| Compound | Symmetry | Case | Theory | Remark | Specific surface energy [J m⁻²] |
|---|---|---|---|---|---|
| ordered In0.5Al0.5As0.5Sb0.5(100) surface | #59 | 7.5 Å film | HISS | doubtful: it includes the strain energy of another functional's geometry | 0.33 |
| Ga1 Mg1 Pt2(11-20) surface | #194 | 10.6 Å film | rev-vdW-DF2 | doubtful: it includes the strain energy of another functional's geometry | 1.40 |
| Ag7 Cu3(110) surface | #123 | 4.0 Å film | EAM (force field) | - | 1.03 |
| Pt4 Rh4 W1(001) surface | #139 | 5.8 Å film | PBEsol | - | 2.81 |
| Mo1 O6 Rh2(001) surface | #136 | 4.5 Å film | LDA | doubtful: it includes the strain energy of another functional's geometry | 2.45 |
| ordered Ga0.5Al0.5As(11-20) surface | #164 | 7.5 Å film | MACE-MPA-0 (machine-learned potential) | - | 0.05 |
| Pd1 Sc1 Y1(10-10) surface | #189 | 6.1 Å film | r2SCAN | - | 1.30 |
| Ce2 Si7(110) surface | #65 | 11.4 Å film | PBEsol | - | 1.25 |
| L12 AgCu3(111) surface | #221 | 8.6 Å film | EAM (force field) | - | 1.06 |
| Ti4RhPd | P4/mmm | (101) surface, 11.6 Å film | BEEF-vdW | doubtful: it includes the strain energy of another functional's geometry | 2.13 |
| Br1 Te2 Th1 Tl1(010) surface | #11 | 6.7 Å film | r2SCAN+SOC | doubtful: it includes the strain energy of another functional's geometry | 0.38 |
| ordered Mg0.25Cd0.75S0.25Te0.75(11-20) surface | #156 | 11.1 Å film | PBEsol | - | 0.21 |
| Sc6Sn2O | P-3m1 | (0001) surface, 10.2 Å film | HSE06 | doubtful: it includes the strain energy of another functional's geometry | 1.24 |
| Au3Zn | P-6m2 | (11-20) surface, 4.4 Å film | PBEsol | - | 1.15 |
| Co8 Pt3(100) surface | #12 | 11.7 Å film | r2SCAN | - | 2.42 |
| Au2 Nb1(10-10) surface | #191 | 4.0 Å film | HSEsol+SOC | doubtful: it includes the strain energy of another functional's geometry | 2.22 |
| Ag1 Co1 La2(010) surface | #11 | 4.5 Å film | PET-OMat-S (machine-learned potential) | - | 0.64 |
| Al1 O4 W1(100) surface | #65 | 15.9 Å film | PBEsol | - | 2.35 |
| C2 Hf2 N3 Zr3(110) surface | #139 | 4.6 Å film | HSE12s | doubtful: it includes the strain energy of another functional's geometry | 1.84 |
| Ge3 Ni1 Sr1(100) surface | #107 | 8.7 Å film | PBEsol | - | 0.91 |
| ordered Ba2Si0.5Ge0.5(10-10) surface | #166 | 9.6 Å film | r2SCAN+D3(BJ)+SOC | doubtful: it includes the strain energy of another functional's geometry | 0.49 |
| ordered In0.5GaAl0.5Se3(001) surface | #15 | 6.5 Å film | LDA | doubtful: it includes the strain energy of another functional's geometry | 0.34 |
| Mo1 W8(110) surface | #139 | 20.0 Å film | PBEsol | - | 3.56 |
| Ge2 Mn2 Zr1(100) surface | #139 | 5.6 Å film | r2SCAN | - | 1.71 |
| Ni1 P1 Rh1(100) surface | #129 | 6.9 Å film | PBEsol | - | 2.01 |
| HfZrRuRh | F-43m | (110) surface, 9.1 Å film | r2SCAN+rVV10+SOC | doubtful: it includes the strain energy of another functional's geometry | 2.09 |
| Cd1 Pb2 Sn1 Te4(11-20) surface | #160 | 8.9 Å film | PBEsol | - | 0.27 |
| Li2 O3 Si1(110) surface | #36 | 14.0 Å film | revTPSS | doubtful: it includes the strain energy of another functional's geometry | 0.93 |
| AgBi2Se3Cl | P21/m | (010) surface, 4.1 Å film | HISS | doubtful: it includes the strain energy of another functional's geometry | 0.19 |
| Al1 Cl4 Cs1(100) surface | #62 | 5.8 Å film | HSE06 | - | 0.05 |
| ordered Cd0.8Hg0.2Se0.2Te0.8(010) surface | #8 | 9.1 Å film | TM | doubtful: it includes the strain energy of another functional's geometry | 0.25 |
| ordered Cd0.6Hg0.2Zn0.2S(11-20) surface | #160 | 6.1 Å film | HSE06 | - | 0.37 |